1. free-standing (010) slab of antipolar orthorhombic (Pbca) ZrO2 with 6 cation layers, bare slab, lateral cell dimensions optimized, areas based on the original cut, indices in the 10.1 × 5.3 × 5.1 Å basis: r²SCAN+rVV10 (remark: not checked against measurements) mean bond length in cation layer 1 (counted from the surface, mean of both faces) 2.066 Å, mean bond length in cation layer 2 (counted from the surface, mean of both faces) 2.149 Å, mean bond length in cation layer 3 (counted from the surface, mean of both faces) 2.157 Å
2. a free-standing (001) film of 6 cation layers cut from monoclinic (P21/c) Hf0.5Zr0.5O2, Hf and Zr in alternate planes, bare: r²SCAN+rVV10 (remark: not checked against measurements) mean bond length in cation layer 1 (counted from the face with the higher vacuum level) 2.061 Å, mean bond length in cation layer 2 (counted from the face with the higher vacuum level) 2.123 Å, mean bond length in cation layer 3 (counted from the face with the higher vacuum level) 2.129 Å, mean bond length in cation layer 4 (counted from the face with the higher vacuum level) 2.129 Å, mean bond length in cation layer 5 (counted from the face with the higher vacuum level) 2.121 Å, mean bond length in cation layer 6 (counted from the face with the higher vacuum level) 2.061 Å
3. freestanding HfO2 membrane with (011) faces and 8 cation layers, derived from the polar oIII polymorph (Pca2_1), polar axis ∥ c, 1 × (O → N at the P+ surface, O → F at the P− surface)/37 Å²: r²SCAN+rVV10 (remark: not checked against measurements) mean bond length in cation layer 1 (counted from the polarization's positive face) 2.074 Å, mean bond length in cation layer 2 (counted from the polarization's positive face) 2.147 Å, mean bond length in cation layer 3 (counted from the polarization's positive face) 2.137 Å, mean bond length in cation layer 4 (counted from the polarization's positive face) 2.130 Å, mean bond length in cation layer 5 (counted from the polarization's positive face) 2.130 Å, mean bond length in cation layer 6 (counted from the polarization's positive face) 2.129 Å
4. freestanding Al2O3 thin film with (001) surfaces and 4 cation layers derived from the bulk θ structure (C2/m), pristine surface, indexed using lattice parameters 11.8, 2.9 and 5.6 Å: r²SCAN+rVV10 (remark: not checked against measurements; it may have no barrier to the lower form; only metastable) mean bond length in cation layer 1 (counted from the surface, mean of both faces) 1.866 Å, mean bond length in cation layer 2 (counted from the surface, mean of both faces) 1.844 Å
5. free-standing wurtzite (P6_3mc) GaN(11-20) slab with 10 cation layers, 4 H2O adsorbed on each surface per 29 Å² cell: r²SCAN+rVV10 (remark: not checked against measurements) mean bond length in cation layer 1 (counted from the surface, mean of both faces) 1.889 Å, mean bond length in cation layer 2 (counted from the surface, mean of both faces) 1.920 Å, mean bond length in cation layer 3 (counted from the surface, mean of both faces) 1.947 Å, mean bond length in cation layer 4 (counted from the surface, mean of both faces) 1.948 Å, mean bond length in cation layer 5 (counted from the surface, mean of both faces) 1.948 Å
6. free-standing brookite TiO2 nanosheet with (100) faces and 6 cation layers, indexed with a = 9.2 Å, b = 5.4 Å, c = 5.1 Å, 1 × (O → 2 F) per 28 Å² surface cell on each side: r²SCAN+rVV10 (remark: not checked against measurements) mean bond length in cation layer 1 (counted from the surface, mean of both faces) 1.875 Å, mean bond length in cation layer 2 (counted from the surface, mean of both faces) 1.941 Å, mean bond length in cation layer 3 (counted from the surface, mean of both faces) 1.943 Å
7. unsupported slab model of β-Ga2O3(100) built from 3 cation layers of the C2/m crystal, pristine surface, indexed using lattice parameters 12.2, 3.0 and 5.8 Å: r²SCAN+rVV10 (remark: not checked against measurements) mean bond length in cation layer 1 (counted from the face with the higher vacuum level) 1.914 Å, mean bond length in cation layer 2 (counted from the face with the higher vacuum level) 1.928 Å, mean bond length in cation layer 3 (counted from the face with the higher vacuum level) 1.922 Å
8. free-standing (100) film of 6 cation layers cut from body-centred tetragonal (P42/mnm) ZnO, pristine surface, indexed using lattice parameters 5.5, 5.5 and 3.3 Å: r²SCAN+rVV10 (remark: not checked against measurements) mean bond length in cation layer 1 (counted from the surface, mean of both faces) 1.918 Å, mean bond length in cation layer 2 (counted from the surface, mean of both faces) 1.961 Å, mean bond length in cation layer 3 (counted from the surface, mean of both faces) 1.965 Å
9. free-standing wurtzite (P6_3mc) AlN(10-10) slab with 6 cation layers, uncovered surfaces: r²SCAN+rVV10 (remark: not checked against measurements) mean bond length in cation layer 1 (counted from the surface, mean of both faces) 1.840 Å, mean bond length in cation layer 2 (counted from the surface, mean of both faces) 1.888 Å, mean bond length in cation layer 3 (counted from the surface, mean of both faces) 1.888 Å
10. free-standing α-PbO2-type (Pbcn) GeO2(001) slab with 10 cation layers, pristine surface, indexed using lattice parameters 4.3, 5.3 and 4.8 Å: r²SCAN+rVV10 (remark: not checked against measurements) mean bond length in cation layer 1 (counted from the surface, mean of both faces) 1.780 Å, mean bond length in cation layer 2 (counted from the surface, mean of both faces) 1.883 Å, mean bond length in cation layer 3 (counted from the surface, mean of both faces) 1.889 Å, mean bond length in cation layer 4 (counted from the surface, mean of both faces) 1.891 Å, mean bond length in cation layer 5 (counted from the surface, mean of both faces) 1.890 Å